DFT results

Crystal, Space group, Functional, Computed band gap Eg [eV], measured
In₂Mg₃S₆, R3, hybrid DFT (HSE06), 2.73, -
BaSi₄O₉, P6̄c2, r2SCAN0, 7.29, -
schiavinatoite (NbBO₄), -, DD-r2SCANH with spin-orbit coupling, 4.71, -
AgP2, P21/c, hybrid DFT (HSE06), 1.23, -
BaCdOS, Cmcm, hybrid DFT (HSE06), 2.78, -
GaInSeS₂, Cc, hybrid DFT (HSE06), 2.33, -
Ga₄GeSb₂Te, I4̄2m, HSE06+D3, 0.96, -
scheelite-type TcAgO₄, -, hybrid DFT (HSE06), 2.75, -
rock-salt MgO, -, DD-RSH-CAM, 8.59, "band gap 7.8 eV (rock-salt, approximate)"
Cu2ZnSnSe2S2, Pmn21, hybrid DFT (HSE06), 1.05, -
Sn₂BeMgSb₄, I4̄, G0W0 with spin-orbit coupling, 0.61, -
PaPd9In2, P4/mmm, DFT (r2SCAN), 0.00, -
Zn₂AgCs₂, R3̄m, rev-vdW-DF2, 0.00, -
ordered BeTe₀.₇₅Se₀.₂₅, P4̄m2, hybrid DFT (HSE06), 2.60, -
NaCl-type MnTe, -, hybrid DFT (HSE06), 0.93, "MnTe (NiAs type, P63/mmc): band gap 1.27 eV"
CdHfN2, P3m1, DD-RSH-CAM with spin-orbit coupling, 2.12, -